orthorhombic Cs2AuH2 in Cmce, no. 64 | r2SCAN+rVV10 | energy of formation -0.25 eV/atom
hexagonal Mn5Ge3 in P63/mcm, no. 193 | r²SCAN | energy of formation -0.19 eV/atom